Simulation summary

DFT-PBE run on ordered W0.5Mo0.5Se2 [No. 51], ultrathin sheet, 3 layers finished: electron affinity = 3.96 eV
vdW-DF-cx run on CuGaI3Br [Cm] finished: average volume per atom = 29.4 Å^3/atom
PET-OMAD-S (machine-learned potential) run on Sc10InGaN12 [C2/m] finished: G_H = 137.4 GPa, isotropic Young's modulus in the Voigt–Reuss–Hill (VRH) scheme = 334.1 GPa, largest normal-mode wavenumber at the simulation cell's Brillouin-zone center = 654.9 cm⁻¹, mixing enthalpy with respect to P2/m Sc5InN6 and P2/m Sc5GaN6 = 2.997 meV atom⁻¹
DFT-PBEsol run on half-Heusler ScPdSb [No. 216] finished: bulk elastic modulus = 111 GPa
DFT-PBEsol run on MgAl2 [No. 164], neutral magnesium vacancy, 24-atom cell finished: average outward relaxation of the first-neighbor shell around the defect = -0.022 angstrom, largest atomic shift in the host crystal = 0.060 angstrom
HSE06@PBE run on Mo3S4SeTe [Cm] finished: calculated largest E_g near the Fermi energy = 1.290 eV, calculated energy gap between occupied and unoccupied states = 1.290 eV
DFT (LDA) run on Y2ScInN4 [R3m], neutral In vacancy, 32-atom cell, from the pure elements (remark: doubtful: it includes the strain energy of another functional's geometry) finished: formation energy = 5.55 eV
DFT (r2SCAN) run on Rb2CO3 (rubidium carbonate) [No. 193], (10-11) slab, 4.1 Å film finished: calculated bandgap energy = 3.36 eV